DFT results

## Al₃InO₆ in No. 8
SevenNet-l3i5 (machine-learned potential) results
vt (polycrystal): 4.042 km/s
Debye temperature from elastic constants: 606.8 K